DFT (PBEsol) gives α-WO<sub>3</sub> (P4/ncc, #130) (remark: doubtful: the cell's symmetry or starting geometry may have kept it from a lower structure) a m<sub>e</sub>* of 0.24 m₀. Measurements on WO3 (P21/c) find an electron mass of 0.9 m_e (298 K, approximate value).
r2SCAN meta-GGA gives Pb<sub>2</sub>HfTiO<sub>6</sub> (lead hafnium titanium oxide) (P4/mmm, #123) (remark: doubtful) a m<sub>e</sub>* of 0.80 m₀.
r2SCAN meta-GGA predicts that scheelite-type LaAsO<sub>4</sub> has a m<sub>e</sub>* of 0.66 m₀.
r2SCAN meta-GGA predicts that RbFeF<sub>6</sub> (rubidium iron fluoride) (R-3m, #166) (remark: doubtful) has a m<sub>e</sub>* of 6.01 m₀.
PBEsol+SOC gives Na3ScCl6 (R3) (remark: doubtful) a m<sub>e</sub>* of 5.64 m₀.
revTPSS gives Ag<sub>3</sub>Zn<sub>2</sub>F<sub>7</sub> (silver zinc fluoride) (I4/mmm, #139) a m<sub>e</sub>* of 0.39 m₀.
r2SCAN+D3(BJ) predicts that HfSnS<sub>2</sub>Se<sub>2</sub> (P-3m1, #164) has a m<sub>e</sub>* of 0.47 m₀.
DFT-LDA predicts that ordered In<sub>0.75</sub>Ga<sub>0.25</sub>Se (P3m1, #156) (under uniaxial strain of -1.6% in the [11-20] direction) has a m<sub>e</sub>* of 0.07 m₀.